Compound & Symmetry & Case & Method & Ionisation energy [eV] \\
\hline
antifluorite Rb2Se & Fm-3m & (110) surface, ending in half a plane of Rb2Se over Rb2Se, from the bulk band edges & r²SCAN+rVV10 & 3.74 \\
AgV3O8 & P21/m & (001) surface, ending in O over V, from the bulk band edges & HSE06 & 8.46 \\
(010) ordered Hg$_{0.5}$Zn$_{0.5}$Se surface & Pna2$_1$, #33 & top layer Se, then HgZn, from the bulk band edges & r²SCAN+rVV10 & 5.63 \\
(001) Sn$_2$Te$_5$ surface & C2/m, #12 & top layer half a layer of Te, then Te and Sn, from the bulk band edges & HSE06 & 4.80 \\
(130) Bi$_3$AlO$_6$ surface & Cmc2$_1$, #36 & top layer O, then Bi, from the bulk band edges & HSE06 & 5.98 \\
(110) Na$_2$SrMg(PO$_4$)$_2$ surface & C2/c, #15 & top layer O (out of NaPO$_2$), then O, NaPO, NaPO (out of NaPO$_2$) and O, from the bulk band edges & HSE06 & 8.04 \\
Ca4GeSe5 & I4 & (130) surface, ending in Ca4GeSe5 over Ca4GeSe5, from the bulk band edges & r²SCAN+rVV10 & 4.72 \\
(001) KTlBr$_4$ surface & Pnna, #52 & top layer 2 Br, then TlBr$_2$, from the bulk band edges & r²SCAN+rVV10 & 7.37 \\
(10$\bar{1}$0) hexagonal K$_2$SiF$_6$ surface & P6$_3$mc, #186 & top layer half a layer of K, then F, from the bulk band edges & r2SCAN & 7.69 \\
(110) B1 CaTe surface & - & top layer half a layer of CaTe, then CaTe, from the bulk band edges & HSE06 & 4.99 \\
(110) Ag$_2$P$_2$O$_7$ surface & C2/m, #12 & top layer 2 O, then Ag, from the bulk band edges & r2SCAN & 6.78 \\
(510) CuTi$_2$O$_5$ surface & C2/c, #15 & top layer 3 O (out of Ti$_2$O$_4$), then 2 Cu, O, Ti$_2$O$_2$ (out of Ti$_2$O$_4$) and Ti$_2$O$_4$, from the bulk band edges & HSE06 & 7.92 \\
(110) In$_4$GeSb$_2$Te surface & I$\bar{4}$2m, #121 & top layer half a layer of Sb, then In, from the bulk band edges & r²SCAN+rVV10 & 5.14 \\
Ba3MgTa2O9 & P-3m1 & (01-12) surface, ending in half a plane of O over BaTaO, from the bulk band edges & HSE06 & 6.47 \\
(001) Ba$_3$Sn$_2$ surface & P4$_3$2$_1$2, #96 & top layer Ba, then Sn, from the bulk band edges & r2SCAN & 2.16 \\
(100) Sr$_2$NF surface & Fd$\bar{3}$m, #227 & top layer Sr, then NF, from the bulk band edges & r2SCAN & 2.63 \\